DFT results

| compound | symmetry | case | theory | remark | result |
|---|---|---|---|---|---|
| tetragonal PbNa2F2I4 | No. 139 | - | HSE06 | - | heat of formation -1.19 eV/atom |
| tetragonal ZnRuMn2C | No. 123 | - | vdW-DF2 | not the ground state | mean density of states in a window of roughly ±0.2 eV centred on EF 0.632 states/eV per atom; spin polarization around the Fermi energy -57.00 %; max. atomic spin moment ms 2.887 μB |
| rhombohedral Pb2STe | No. 160 | +1% biaxial strain in the (0001) plane | PBEsol | - | average volume per atom 29.6 Å3/atom |
| orthorhombic Cu2GeS3 | No. 44 | at 5 GPa | PBEsol | - | mean density of states in a window of roughly ±0.2 eV centred on EF 0.080 states/eV per atom |
| LaRhAl4Si2 | P4/mmm | - | PBEsol | - | bulk modulus B0 107 GPa |
| trigonal Al4CuAg2Ir | No. 156 | +0.5% biaxial strain in the (0001) plane | BEEF-vdW | - | mean density of states in a window of roughly ±0.2 eV centred on EF 0.241 states/eV per atom; strain energy per atom 0.562 meV per atom; mean biaxial stress (tension positive) 1.145 GPa |
| Cd3Hg2ZnS6 | P3m1 | - | PBEsol | - | average volume per atom 24.0 Å3/atom |
| orthorhombic P4N6O | No. 58 | - | r2SCAN+D4 | doubtful | directionally averaged hole effective mass (harmonic mean) 2.257 m0 |
| ScIn3AlN5 | Imm2 | - | PBEsol | - | average electron effective mass 0.12 m0 |
| tetragonal GeSe2 | No. 122 | -0.5% biaxial strain in the (110) plane | PBEsol | - | average volume per atom 26.7 Å3/atom |
| tetragonal Ru4ZrMg2Ge | No. 123 | - | HSE06 | - | mean density of states in a window of roughly ±0.2 eV centred on EF 0.611 states/eV per atom; modulus of rigidity (Hill average) 85.39 GPa; Young's modulus (Voigt–Reuss–Hill average) 221.5 GPa; elastic modulus C11 290.3 GPa; elastic modulus C12 122.5 GPa; elastic modulus C13 129.3 GPa |
| cubic RuNb7 | No. 229 | - | HISS | without LO-TO splitting | highest Γ-point phonon frequency 251 cm-1 |